Computed values

β-Si3N4 (P63/m), Si on N's site, charge 0, spin 1/2, on the N site with 3 Si at a mean 1.73 Å, about C3h symmetry, nucleus: Si with 3 N at 1.72 to 1.73 Å and 1 Si at 2.12 Å, 2.12 Å from the atom with the most spin, mean of 3 alike by HSE (remark: this charge is never the stable one; the isotropic part lacks core polarization) => isotropic part of the ²⁹Si hyperfine tensor 35.4 MHz, silicon-29 dipolar hyperfine coupling constant (A∥ − A_iso)/2 2.08 MHz
anatase cell of 8 TiO2 units in which magnesium replaces 1 of the titanium atoms and fluorine replaces 2 of the oxygen atoms, most stable configuration found, fully relaxed cell, Cm symmetry, parent anatase axes a ≤ b by LDA (remark: the same calculation in r2SCAN+rVV10 missed its lab check) => soft-mode frequency along the a axis 152 cm^-1, soft TO mode frequency for E ∥ b 257 cm^-1, soft TO mode frequency for E ∥ c 302 cm^-1, Δε_soft/ε_ion along a 0.19, soft-mode fraction of the ionic dielectric tensor component ε_ion,bb 0.45, proportion of the ionic dielectric response along c arising from the soft phonon 0.12
Ru(0001) with 1 ML of H in fcc hollow sites, (cyclopentadienyl)tris(dimethylamido)hafnium adsorbed, slab cell with a surface area of 1.01 nm² by r²SCAN+rVV10 (remark: a lower, reacted state exists) => change in the cell's dipole moment on adsorption (positive if its positive end points outward) 0.42 e Å, Δφ on adsorption -0.75 eV, shift in the adsorption energy due to zero-point vibrations 0.01 eV, entropy change on adsorption (harmonic approximation, 250 °C, 1 bar) -216 J/(mol K)
CH3CHCHC(CH3)O on the Al-terminated (001) surface of θ-phase CuAl2 by rev-vdW-DF2 => minimum bond length from adsorbed-species carbon to surface aluminum 2.04 Å, minimum bond length from adsorbed-species oxygen to surface aluminum 1.83 Å, longest C-C bond length in the adsorbate 1.54 Å, C–O bond length in the adsorbate 1.30 Å
AlN(0001) with NH2 (θ = 3/4) and NH3 (θ = 1/4) coadsorbed on separate top-layer Al atoms, surface N atom (bonded to 3 H and Al; accepting an H bond from N, donating an H bond to F, donating 2 H bonds to N; level with the adsorbate-free surface's top heavy atom) beside reacted HF (split into F (on Al) and H (on N)), adsorbate coverage of 1.00 per nm² by r²SCAN+rVV10 (remark: the slab has an unscreened polarization field; other products may be lower) => minimum N–H bond length 1.02 Å, maximum N–H bond length 1.05 Å, N–Al bond length 1.95 Å, minimum d(H···A) for hydrogen bonds donated to N 1.86 Å, H···F hydrogen-bond length (as donor) 2.17 Å, H-bond distance as acceptor, measured to the H on the donor N 2.38 Å
4H-SiC (P63mc, No. 186), Co_Si, hexagonal Si position in the 4H lattice, charge q = -2, 3 unpaired e⁻, free-carrier scattering omitted, defects at 1E20/cm3, directional avg. by HSE06 (partly with r²SCAN force constants) + T-matrix and Boltzmann transport (remark: the same calculation in r2SCAN missed its lab check on dopants that give free carriers; the defect's scattering is probably a little low; leaves out scattering by the defect's spin or reorientation; from a small supercell, whose images affect the defect strongly) => LTC at 300 K with the defect modelled solely by changes in interatomic force constants 322 W/mK
an O vacancy with added H near the interface of amorphous HfO2 on amorphous InGaZn4O7, 5.4 Å into the amorphous HfO2 from interface 1 by HSE (remark: one site in one model; not checked against measurements) => dissociation energy for release of a free H atom, defect charge q = +1 in both initial and final states 3.83 eV
the reaction OH* → H* + O* on Rh(111) precovered with 9.9 O per nm², 1.01 nm² cell by RPBE//rev-vdW-DF2 (remark: not checked against measurements; the layer rearranges into a higher form than its reference, and a lower one may exist; the search may have missed a lower arrangement of the layer; the products may have a lower form, or attract) => ΔE_r (each adsorbed species calculated separately) 0.82 eV
reaction AlH(MeCp)* → Al(MeCp)* + H* on Al/Sc-terminated Al3Sc(111) by harmonic transition-state theory on RPBE//rev-vdW-DF2 => log10 of the rate constant of the forward reaction in s⁻¹ at 200 °C 11.2, log10 of the rate constant of the forward reaction in s⁻¹ at 300 °C 11.6, log10 of the rate constant of the forward reaction in s⁻¹ at 400 °C 11.8, base-10 logarithm of the per-site reverse rate constant in s⁻¹ at 300 °C and unit coverages 8.9
underdense amorphous InGaZnO4 of density 5.53 g/cm³, Ga atom (bonded to 5 O; 3.67 Å from the defect) at interstitial H (charge -1; as H on metal; nearest metals In at 1.9 Å, In at 2.0 Å, Zn at 2.2 Å, Ga at 3.2 Å and Zn at 3.3 Å) by r²SCAN (remark: not checked against measurements; a learned potential made the glass; usually not the lowest form at this charge; without the cell's charged background, about 0.2 eV higher per unit of positive charge; with the core hole its sign may differ) => initial-state Ga 1s core-level binding energy shift relative to the Ga average in the defect-free film 0.29 eV, initial-state chemical shift of the Ga 1s XPS binding energy from the same atom's defect-free value -0.16 eV
B substitutional at the Sn site of freestanding single-layer 1T-SnS2 by r²SCAN+rVV10 (remark: one charge is never the lowest in HSE06 (negative U); such values missed their lab check) => (+1/0) thermodynamic transition level above the valence band edge 1.37 eV, (+1/0) thermodynamic transition level below the conduction band edge 0.58 eV, (+1/0) charge transition level relative to the vacuum level -5.74 eV, (0/-1) thermodynamic transition level above the valence band edge 1.17 eV, (0/-1) thermodynamic transition level below the conduction band edge 0.78 eV, (0/-1) charge transition level relative to the vacuum level -5.94 eV
an isolated pair of neutral Cl and Ag atoms, lowest electronic state found, classical scattering by the repulsive part of the potential, by centre-of-mass energy by scalar-relativistic PBE0 (remark: not checked against measurements) => transport cross section at 100 eV 3.83 Å², transport cross section at 300 eV 2.38 Å², transport cross section at 1000 eV 1.29 Å², transport cross section at 3000 eV 0.626 Å²
gaseous Ni(PF3)4 by PBE0-D3(BJ) => Ni-L bond length (L = P donor atom, central Ni) 2.08 Å, q(Ni) from IAO population analysis, central atom 0.18 e, Bader atomic charge at the Ni centre -0.10 e
freestanding (101)-oriented HfO2 thin film 12 cation layers thick, cut from the ferroelectric orthorhombic Pca2_1 phase, polar along c, each face carrying 3 H2O per 36 Å² cell, with 1 H⁺ fewer on the positive face and 1 more on the negative face by PBEsol on r²SCAN+rVV10 geometries (remark: not checked against measurements) => γ_surf (mean of both faces, relative to the crystal and free H2O at 0 K) -0.2 J m⁻², energy above the monoclinic bulk (space group P21/c), with H2O referenced to the free molecule at 0 K 23.7 meV per cation, ΔE_bulk of the parent phase relative to the m-phase (P21/c) 60.0 meV per cation, reaction energy per cell of the bare film taking up H2O (negative when exothermic) -10.456 eV
HF-assisted Si(NH2)3-NH2 + H2O reaction (aqueous Si–N cleavage, silicon nitride cluster model), associative pathway, 3 additional explicit waters, etchant concentration 1 mol/L by B3LYP-D4/C-PCM (remark: this method missed its lab check; ωB97M-V's Si-N barriers are far below those from measured etch rates) => G(top) − G(bottom) at 25 °C for the two points that set the ωB97M-V barrier 50.8 kJ mol⁻¹
a single Ru adatom on one layer of pseudomorphic Nb on W(110) by r²SCAN+rVV10 (remark: this method missed its lab check on metal adatoms; the added element's arrangement is assumed) => adsorption energy relative to the free atom (negative = bound) -6.258 eV
gaseous Zr2(thd)2(OiPr)6 in the saturated vapor over solid Zr2(thd)2(OiPr)6, molecular crystal, space group P-1, 1 formula unit per primitive cell, an ordered model of a disordered crystal by PBE0-D4//rev-vdW-DF2 (remark: the same calculation in rev-vdW-DF2 missed its lab check on differences between like compounds; melting and decomposition are ignored; this method overstates metal-organics' vapor pressures, on average over tenfold; a very soft mode may overstate the entropy and pressure) => vapour-phase mole fraction at the temperature where the vapour pressure reaches 1 Torr 0.44
single V atom on free-standing graphene with a four-atom hole made by removing one C and the three atoms bonded to it, whose 6 rim atoms each carry one H by r²SCAN+rVV10 (remark: not checked against measurements; may not be converged; leaving the opening costs more) => activation energy for penetration of the sheet from the site where it lands 0.43 eV
AlCpCl2 adsorbed on Al-terminated γ-TiAl(110) by r²SCAN+rVV10//rev-vdW-DF2 (remark: the same calculation in rev-vdW-DF2 missed its lab check on binding energies; the slab's lower magnetic state isn't used) => Gibbs adsorption energy within the harmonic approximation at 200 °C and 10 Pa -0.67 eV, Gibbs adsorption energy within the harmonic approximation at 300 °C and 10 Pa -0.40 eV, Gibbs adsorption energy within the harmonic approximation at 400 °C and 10 Pa -0.13 eV
SiCl2F2 adsorbed on Si-terminated C49-TiSi2(021) (axes a < c < b) by r²SCAN+rVV10//rev-vdW-DF2 (remark: the same calculation in rev-vdW-DF2 missed its lab check on binding energies) => Gibbs adsorption energy within the harmonic approximation at 200 °C and 10 Pa 0.89 eV, Gibbs adsorption energy within the harmonic approximation at 300 °C and 10 Pa 1.13 eV, Gibbs adsorption energy within the harmonic approximation at 400 °C and 10 Pa 1.36 eV
SiH2F2_ad → SiH2F_ad + F_ad on PtSi (011) (Si-terminated, axes b < a < c) by RPBE//rev-vdW-DF2 (remark: the reactant is unbound in this method, so this means little) => activation energy from the adsorbed reactant 0.93 eV
initially bare Cu(110), after adsorbing 1.4 Br per nm², removal of one surface atom as Cu(g), 0.72 nm² cell by r²SCAN+rVV10 (remark: not checked against measurements; an upper bound) => lowest-energy removal cost among the sites examined, any ligands taken off the surface 4.43 eV
reaction RuO2* → RuO* + O* on Al-terminated RuAl(100) precovered with 20.5 O per nm², lateral cell area: 1.07 nm² by harmonic transition-state theory on optB88-vdW//rev-vdW-DF2 (remark: the same calculation in rev-vdW-DF2 missed its lab check on clean surfaces' barriers; the surface itself rearranges; the layer rearranges into a higher form than its reference, and a lower one may exist; an adsorbed state may be short-lived; the layer has a lower arrangement that the search missed; may include a further rebuilding of the surface; no saddle, and the path may rise further) => log10 of the rate constant of the forward reaction in s⁻¹ at 200 °C -10.6, log10 of the rate constant of the forward reaction in s⁻¹ at 300 °C -6.6, log10 of the rate constant of the forward reaction in s⁻¹ at 400 °C -3.7, base-10 logarithm of the per-site reverse rate constant in s⁻¹ at 300 °C and unit coverages -42.8
Si(111), with one H on each top Si atom, etch step (*Si)3SiF + HF(g) + HF(g) → (*Si)2SiF2 + *SiH + HF(g) (HF breaking the Si-Si back bond, with a second HF as the proton's relay), 1.15 nm² cell by transition-state theory on rev-vdW-DF2//r²SCAN+rVV10 (remark: r2SCAN+rVV10 missed its lab check on barriers) => log10 of the rate constant (s⁻¹) from the adsorbed state at 25 °C -15.9, log10 of the rate constant (s⁻¹) from the adsorbed state at 250 °C -3.7, log10 of the rate constant (s⁻¹) from the adsorbed state at 600 °C 2.7
Mo(110) (clean surface), MoO2Cl2 adsorbed on a full inhibitor layer of benzenethiol (bound by PhSH → C6H5* + S* + ½ H2; 2.0 per nm²), less one molecule per cell,, 1.54 nm² periodic slab, gas held at 10 Pa by transition-state theory on r²SCAN+rVV10 (remark: not checked against measurements; with estimated vibrations) => log10(θ) at adsorption-desorption equilibrium for the intact molecule, 400 °C, reactions ignored 0.0
In4AsP3 (P-43m), Cl on P's site, an ordered alloy by HSE => (+2/0) thermodynamic transition level above the valence band edge 1.07 eV, (+2/0) thermodynamic transition level below the conduction band edge 0.08 eV
rutile TiO2 supercell (8 formula units) containing 1 oxygen vacancy and 2 Ga substituting for Ti, coherent epitaxial (110) film on SnO2, most stable of the arrangements tested, P1 structure by r²SCAN+rVV10 (remark: not checked against measurements; for one orientation of the dopants) => mean Ga–X distance (X = bonded atom) 1.924 Å, shortest Ga–ligand distance 1.879 Å, ECN of Ga 4.4, maximum displacement of gallium atoms from their ideal sites 0.62 Å, mean Ti–X distance (X = bonded atom) 1.927 Å, shortest Ti–ligand distance 1.754 Å
Ir (Fm-3m, No. 225), 1/2[1-10](111) slip by r²SCAN (remark: not checked against measurements) => unstable stacking fault energy γ_usf with relaxation only normal to the slip plane 1280 mJ/m², u_max/u_slip on the γ-line, with relaxation only perpendicular to the slip plane 0.5, peak restoring shear stress from the GSFE curve, normal-only relaxation 18.12 GPa
Al-doped polar orthorhombic ZrO2 (Pca2₁) with Al on 6.25% of cation sites and charge-compensating vacancies on 1.56% of O sites, (001) layer strained biaxially by -1%, random alloy modelled by a single Zr30Al2O63 SQS, no domain walls, long axis as 1 and polarization direction as 3, fluorite taken as the nonpolar reference by GGA-PBEsol (remark: not checked against measurements) => d33,f (clamped film, out-of-plane) -2.96 pm/V
C (Fd-3m, No. 227), (As_C–Mg_C) defect complex, lowest-energy configuration for each charge state by HSE => ΔE^f (q = 0, hydrostatic, ΔV/V_0 = -1.5%) 820 meV, ΔE^f (q = 0, hydrostatic, ΔV/V_0 = +1.5%) -804 meV, formation energy relative to the unstrained crystal at -2% biaxial strain in the (001) plane, most stable orientation, defect charge 0 1922 meV, formation energy relative to the unstrained crystal at +2% biaxial strain in the (001) plane, most stable orientation, defect charge 0 -1889 meV, ΔE_form (-1% strain, uniaxial stress ∥ [110], q = 0, most stable orientation) 321 meV, ΔE_form (+1% strain, uniaxial stress ∥ [110], q = 0, most stable orientation) -619 meV
SiHCl3 + SiF2 → SiHCl2SiClF2 (insertion, gas phase) by ωB97X-D3(BJ) => Hirshfeld charge on the less positive Si at the reaction site in the product 0.27 e, Hirshfeld charge on the more positive Si at the reaction site in the product 0.40 e
fluorite-type CoSi2 (Fm-3m), In on Si's site by RPBE (remark: not checked against measurements) => principal value of the isotropic elastic dipole tensor, P (positive = expansive) 12.3 eV